First-principles data

formula; symmetry; functional; directionally averaged hole effective mass (harmonic mean) [mₑ]
ordered Cs0.5Rb1.5Te; No. 115; DFT (r2SCAN); 2.201